DFT results

formula; theory; remark; SD over samples of the (+2/0) charge-transition level between the most stable sites of each charge [eV]
oxygen vacancy in amorphous In–Zn–O (In:Zn = 1:3); HISS; "a learned potential made the glass; not checked against measurements; some of its traps are shallow in r2SCAN, and may ionise in a larger cell"; 0.19